Computed values

Compound, Symmetry, System, Theory, Result
ordered Mg0.5Zn0.5Rh2Ga, "P4/mmm, No. 123", P4/mmm order with 100% unlike pairs, PBEsol+DMFT, largest lasting moment of a d shell in the paramagnet 0.035 μB; largest instantaneous moment of a d shell 1.112 μB; mass enhancement of the quasiparticles 1.116
V3PdCu, "I4mm, No. 107", -3% biaxial strain in the (001) plane, MS1, density of states within about 0.2 eV of the Fermi level 0.861 states/eV per atom
InGeTe3, P-31m, +1% biaxial strain in the (0001) plane, HSE06, calculated band gap 0.8 eV
MnPt2Sn, Fm-3m, -, optB86b-vdW+SOC, "density of states within about 0.2 eV of the Fermi level 0.544 states/eV per atom; largest spin moment on one atom 3.756 μB; largest orbital moment on one atom, in size 0.020 μB"